At the HSE level, C on Al's site next to interstitial H in α-Al2O3 [R-3c] shows a metastable donor level (+/0) above E_v of 2.32 eV, a metastable donor level (+/0) below E_c of 5.79 eV, a metastable acceptor level (0/-) above E_v of 5.68 eV and a metastable acceptor level (0/-) below E_c of 2.42 eV.